the aqueous equilibrium [Ir(OH)5(H2O)]²⁻ ⇌ [Ir(OH)6]³⁻ + H⁺ by ωB97M-V/SMD//B3LYP-D4 with no outer waters and a literature proton hydration energy (remark: this method missed its lab check; the method's mean absolute error on like measurements is 4.1 log units) → pKa (25 °C) 15.6, Δ_rG° at 25 °C 89.1 kJ/mol